TM predicts that the (100) surface plane of SnHgS2 [P-1, #2] (11.2-Å-thick slab) has a density of states within about 0.2 eV of the Fermi level of 0.332 states/eV per atom.
rev-vdW-DF2 gives the (11-20) surface of BaSbAs [P3m1] (14.4 Å film) a density of states within about 0.2 eV of the Fermi level of 0.418 states/eV per atom.
r²SCAN gives the (010) surface plane of AgCuNiSn [Ama2, #40] (13.4-Å-thick slab) a density of states within about 0.2 eV of the Fermi level of 0.470 states/eV per atom.
r²SCAN predicts that Fe2Ni5 [C2/m, #12] has a density of states within about 0.2 eV of the Fermi level of 0.885 states/eV per atom, a spin polarisation near the Fermi level of -68.62 % and a largest spin moment on one atom of 2.939 μB.
LDA gives the (11-20) surface of PdNiIn3 [P-3m1] (6.7 Å film) (remark: doubtful) a density of states within about 0.2 eV of the Fermi level of 0.480 states/eV per atom.
LDA predicts that a thin (100)-oriented layer of Ba2As (≈10-Å-thick layer) has a density of states within about 0.2 eV of the Fermi level of 0.692 states/eV per atom.
vdW-DF2 gives the (0001) surface plane of NbCo2Ni [R-3m, #166] (12.3-Å-thick slab) a density of states within about 0.2 eV of the Fermi level of 0.947 states/eV per atom, a spin polarisation near the Fermi level of -35.51 % and a largest spin moment on one atom of 0.652 μB.
GAM predicts that the (100) surface plane of AgCu2Al [Pmmn, #59] (12.9-Å-thick slab) has a density of states within about 0.2 eV of the Fermi level of 0.372 states/eV per atom.
r2SCAN+rVV10 gives the (10-10) surface of LaNi2Ga [P63/mmc] (14.4 Å film) a density of states within about 0.2 eV of the Fermi level of 0.678 states/eV per atom.
MS-B86bl predicts that the (10-10) surface plane of Mg3La3Au2In [P-62m, #189] (6.5-Å-thick slab) has a density of states within about 0.2 eV of the Fermi level of 1.072 states/eV per atom.
PBEsol predicts that the (001) surface plane of Tl2RuCl2Br4 [C2/m, #12] (11.6-Å-thick slab) has a density of states within about 0.2 eV of the Fermi level of 0.570 states/eV per atom, a spin polarisation near the Fermi level of -95.60 % and a largest spin moment on one atom of 1.208 μB.
EV93 gives the (110) surface plane of Sc4O [Cmce, #64] (11.2-Å-thick slab) a density of states within about 0.2 eV of the Fermi level of 1.503 states/eV per atom.
HSE06 gives the (11-20) surface plane of RhNiSi4 [R-3m, #166] (7.8-Å-thick slab) a density of states within about 0.2 eV of the Fermi level of 0.287 states/eV per atom.
HSE06+D3(BJ) gives an ultrathin sheet of TiZrTaSe6 [R3, #146] (N = 2 layers) a density of states within about 0.2 eV of the Fermi level of 0.353 states/eV per atom.
HSE06 gives LaZnSi [P63/mmc, #194] a density of states within about 0.2 eV of the Fermi level of 0.545 states/eV per atom.
r²SCAN gives the (101) surface plane of LaCr2P2 [I4/mmm, #139] (10.7-Å-thick slab) a density of states within about 0.2 eV of the Fermi level of 0.604 states/eV per atom, a spin polarisation near the Fermi level of -12.07 % and a largest spin moment on one atom of 3.462 μB.
PBEsol gives the (110) surface of Ge2SnTe4 [C2/m] (3.9 Å film) (remark: doubtful) a density of states within about 0.2 eV of the Fermi level of 0.494 states/eV per atom.
WC predicts that the (110) surface plane of PtNiZn3 [C2/c, #15] (8.2-Å-thick slab) has a density of states within about 0.2 eV of the Fermi level of 0.371 states/eV per atom.
HSE06 predicts that the (11-20) surface plane of ordered InP0.8As0.2 [R-3m, #166] (7.7-Å-thick slab) (remark: doubtful) has a density of states within about 0.2 eV of the Fermi level of 0.222 states/eV per atom.
r²SCAN predicts that the (110) surface plane of VCo8 [I4/mmm, #139] (15.7-Å-thick slab) (remark: doubtful) has a density of states within about 0.2 eV of the Fermi level of 0.733 states/eV per atom, a spin polarisation near the Fermi level of -51.99 % and a largest spin moment on one atom of 1.885 μB.
HSE06 predicts that the (11-20) surface plane of Sc4SnBiN2 [P-6m2, #187] (6.6-Å-thick slab) has a density of states within about 0.2 eV of the Fermi level of 0.523 states/eV per atom.
HISS predicts that the (100) surface plane of Ag4Cu3 [I4mm, #107] (5.6-Å-thick slab) (remark: doubtful: the cells may differ in a second way, such as a distortion that only some of them made, so their differences needn't come from the stated change) has a density of states within about 0.2 eV of the Fermi level of 0.245 states/eV per atom.
HISS predicts that the (311) surface plane of L12 PdCu3 (4.4-Å-thick slab) (remark: doubtful) has a density of states within about 0.2 eV of the Fermi level of 0.177 states/eV per atom.
LDA predicts that the (001) surface of InSn2 [I4/mmm] (22.1 Å film) has a density of states within about 0.2 eV of the Fermi level of 0.535 states/eV per atom.